Simulation summary

orthorhombic Au2 Hf4 Pt1 Si1 [Amm2, #38], (001) slab by r2SCAN meta-GGA → surface energy per unit area 1.65 J m-2
KBa3Ir2NbO12 [R3m], (01-12) surface by r2SCAN meta-GGA → surface energy per unit area 0.86 J m-2
hexagonal Bi1 Br1 Hg3 S3 Se1 [P6₃mc, #186], (101̄3) slab by r²SCAN+rVV10 (remark: perhaps lowered by a distortion) → surface energy per unit area 0.41 J m-2
monoclinic C2 Cr1 F12 Fe3 O4 [Cm, #8], (101̄) slab by r²SCAN+rVV10 → surface energy per unit area 0.57 J m-2
L12 Ni₃Ge, (111) slab by r2SCAN meta-GGA → surface energy per unit area 1.81 J m-2
rhombohedral Ba1 Ir1 Ni1 O6 Rb1 [R3̄m, #166], (101̄1) slab by r2SCAN meta-GGA → surface energy per unit area 0.65 J m-2
trigonal Ni2 Pd3 [P3̄m1, #164], (101̄1) slab by r2SCAN meta-GGA → surface energy per unit area 1.71 J m-2
Ti2BC [C2/m], (20-3) surface by r2SCAN meta-GGA → surface energy per unit area 2.42 J m-2
Cu3Sc5S4 [R-3m], (01-15) surface by r2SCAN meta-GGA (remark: perhaps lowered by a distortion) → surface energy per unit area 0.88 J m-2
orthorhombic Al1 Co5 Si2 [Pbam, #55], (201) slab by r2SCAN meta-GGA → surface energy per unit area 2.03 J m-2
RbLi(NO3)2 [R-3], (0001) surface by r2SCAN meta-GGA → surface energy per unit area 0.18 J m-2
orthorhombic F6 Hg2 Pb1 [Cmce, #64], (101) slab by r2SCAN meta-GGA (remark: perhaps lowered by a distortion) → surface energy per unit area 0.28 J m-2
CuAl2PN4 [I-42m], (213) surface by r2SCAN meta-GGA (remark: may be polar) → surface energy per unit area 2.51 J m-2
Cu2ZnFeAl3Te8 [P-421m], (001) surface by r²SCAN+rVV10 → surface energy per unit area 0.43 J m-2
monoclinic K1 Sb1 [P2₁/c, #14], (101̄) slab by r²SCAN+rVV10 → surface energy per unit area 0.29 J m-2
Fe3Ge [Pm-3m], (221) surface by r²SCAN+rVV10 → surface energy per unit area 2.28 J m-2
rhombohedral C2 Co3 Cr6 Ni1 Si2 [R3̄m, #166], (022̄1) slab by r2SCAN meta-GGA → surface energy per unit area 2.75 J m-2
monoclinic K2 Mo2 O7 [C2/c, #15], (110) slab by r2SCAN meta-GGA → surface energy per unit area 0.25 J m-2
tetragonal Cd1 S4 Y2 [I4̄m2, #119], (110) slab by r²SCAN+rVV10 → surface energy per unit area 0.91 J m-2
monoclinic Bi1 O4 P1 [C2/c, #15], (010) slab by r2SCAN meta-GGA → surface energy per unit area 0.42 J m-2
tetragonal O2 Zr1 [I4/m, #87], (110) slab by r2SCAN meta-GGA → surface energy per unit area 0.65 J m-2 [measured: O2 Zr1 (monoclinic, P21/c): mean surface energy = 1.9 J/m² (surface enthalpy, derived from calorimetric data)]
rhombohedral Co3 Ir1 S8 Zn2 [R3̄m, #166], (011̄2) slab, without spin polarization by r2SCAN meta-GGA (remark: may be polar) → surface energy per unit area 1.07 J m-2
monoclinic Al4 Fe1 Na1 O8 [P2/m, #10], (100) slab by r²SCAN+U (remark: may be polar) → surface energy per unit area 1.36 J m-2
monoclinic Na1 O3 Sb1 [C2/c, #15], (100) slab by r2SCAN meta-GGA (remark: may be polar) → surface energy per unit area 1.96 J m-2
InRhO2(OH)2 [Pm], (11-1) surface by r²SCAN+rVV10 (remark: may be polar) → surface energy per unit area 1.64 J m-2
tetragonal Cd1 Po1 [P4₂/mnm, #136], (301) slab by r2SCAN meta-GGA → surface energy per unit area 0.16 J m-2
orthorhombic Ni5 P3 Sr1 [Cmcm, #63], (001) slab, without spin polarization by r2SCAN meta-GGA → surface energy per unit area 1.43 J m-2
hexagonal Cr1 Sn4 Ti1 [P6₂22, #180], (101̄2) slab by r2SCAN meta-GGA → surface energy per unit area 0.91 J m-2
Ca6MnBi3N2 [I4/mmm], (001) surface by r²SCAN+rVV10 → surface energy per unit area 0.53 J m-2
cubic Ag1 Cs2 F6 Sc1 [Fm3̄m, #225], (331) slab by r2SCAN meta-GGA → surface energy per unit area 0.43 J m-2
hexagonal Hf1 Mn4 Nb1 [P6₃mc, #186], (213̄0) slab by r2SCAN meta-GGA → surface energy per unit area 2.30 J m-2
MnSi [P4/mmm], (112) surface by r2SCAN meta-GGA → surface energy per unit area 1.32 J m-2